Calculated properties

We ran HISS on LaScNi₂Sn₂ in No. 164 and found that its C33 is 146.2 GPa, its C44 is 50.59 GPa, its Poisson's ratio (Hill) is 0.269, its longitudinal sound velocity vl (polycrystalline) is 4.794 km/s, its transverse sound velocity vt of the polycrystalline aggregate is 2.696 km/s and its θD^el is 325.0 K.
We ran PBEsol+DMFT on CoPt3Al4 in R3 and found that its maximum PM-phase persistent d-shell moment is 0.517 μ_B, its max. instantaneous d moment is 1.412 μ_B and its mass enhancement m*/m is 1.467.